Calculations on RuWO5 in Amm2, #38 (+3.38% shear strain between [010] and [001]) with AM05 yield a density of states within about 0.2 eV of the Fermi level of 0.246 states/eV per atom.
With GGA-PBEsol, we obtain for Li8HfO6 in R-3, #148 (+1.2% biaxial strain in the (0001) plane) (remark: doubtful) a mean electron effective mass of 1.49 electron masses.
With GGA-PBE, we obtain for cesium hexachloroplatinate(IV) in Fm-3m, #225 a static dielectric constant of 6.0.
Calculations on KLiNb2O6 in R3m with GGA-PBE yield a calculated smallest direct gap of 2.113 eV.
Calculations on FeB-type TiSi in Pnma (+0.75% biaxial strain in the (001) plane) with GGA-PBE yield a volume of 15.1 Å³ per atom.
Calculations on a free-standing 2D crystal of ordered Cd0.5Hg0.5Br2 (+3.2% uniaxial strain in its plane, at right angles to a shortest lattice vector, other dimensions held) with PBE+D3(BJ) yield an electron affinity of 5.01 eV.
With PBE+D3(BJ), we obtain for Ge3S5Se in P3m1 a formation energy of -0.30 eV per atom.
Calculations on Ga6AlAs6Sb in Cm, #8 with GGA-PBEsol (remark: doubtful: the gap is so narrow that the bands may be inverted) yield a mean electron effective mass of 0.03 electron masses.